DFT results

Ca2MgPAs in Cmc21
functional: r²SCAN
wavenumber of the lowest-lying optical phonon at the Brillouin zone centre (negative if imaginary): 99.98 cm⁻¹
direction-averaged lattice contribution to the thermal conductivity at 300 K: 3.543 W m-1 K-1
mean phonon thermal conductivity κph at 300 K, excluding phonon-isotope scattering: 3.580 W m-1 K-1

B2Ga2Al3Sb7 in R3m, rhombohedral
functional: GGA-PBEsol
bulk modulus B: 60 GPa

ZrTiNbN3 in P312, trigonal
functional: mBEEF
V/N: 11 Å³ per atom

cubic Cs2NaAlF6 in Fm-3m
functional: WC
calculated VBM–CBM gap: 6.8 eV

K2SCl4Br2 in I4/m
functional: GGA-PBEsol
average high-frequency dielectric constant: 4.226
mean long-wavelength refractive index: 2.056

stannite Cu2HgSiTe4
functional: r²SCAN
E_form: -0.2 eV per atom

Ru4CuPtAl6 in C2/m, monoclinic
functional: HSE
electronic density of states near the Fermi level (within about 0.4 eV): 0.139 states/eV per atom
highest Γ-point phonon frequency of the simulation cell: 371.9 cm⁻¹

VCr3Se3S3 in P1, triclinic
functional: r²SCAN
remark: not the ground state; doubtful
effective mass of electrons: 1.91 m₀